Relaxed structures from a DFT study of the gas-phase protolysis Al(C2H5)2(CH3O) + CH3OH → Al(C2H5)(CH3O)2 + C2H6

They can include metastable forms and fragments. Learned potentials proposed many of the starting structures.

A free molecule (1 Al, 4 C, 11 H and 2 O atoms, singlet), relaxed in ωB97X-D3(BJ):
18
pbc="F F F"
Al 0.083 0 -0.188
C -0.657 0.282 1.587
H -1.399 1.1 1.529
H 0.143 0.68 2.239
C -1.288 -0.969 2.217
H -2.11 -1.362 1.598
H -1.697 -0.769 3.222
H -0.555 -1.786 2.316
C 1.066 2.582 -0.772
H 2.147 2.806 -0.796
H 0.686 2.861 0.229
H 0.571 3.233 -1.514
O 0.84 1.229 -1.079
C 0.451 -1.986 -2.16
H 0.94 -1.188 -2.747
H -0.393 -2.381 -2.752
H 1.178 -2.805 -2.02
O -0.008 -1.525 -0.91

The reactants' complex (1 Al, 6 C, 17 H and 2 O atoms, singlet), relaxed in ωB97X-D3(BJ):
26
pbc="F F F"
Al 0.193 0.279 -0.008
C 1.976 -0.405 -0.487
H 2.582 0.463 -0.812
H 2.509 -0.794 0.4
C 1.967 -1.457 -1.608
H 2.977 -1.802 -1.889
H 1.392 -2.358 -1.327
H 1.493 -1.065 -2.523
C -1.155 0.529 -1.414
H -1.163 -0.356 -2.077
H -0.845 1.366 -2.069
C -2.57 0.79 -0.875
H -3.318 0.94 -1.674
H -2.926 -0.051 -0.256
H -2.601 1.686 -0.233
C -0.069 2.768 1.332
H -0.652 3.117 0.457
H -0.591 3.123 2.239
H 0.916 3.272 1.299
O 0.066 1.373 1.359
C 0.13 -2.252 1.665
H 0.291 -2.858 0.765
H 1.102 -2.004 2.115
H -0.492 -2.813 2.378
O -0.563 -1.064 1.253
H -0.649 -0.43 1.992
